Computed values

When TiPtGe (R3m, #160) ((111) biaxial strain, ε_∥ = -0.5%) is calculated with GGA-PBEsol, the a is 4.165 angstrom and the lattice constant c is 10.29 angstrom.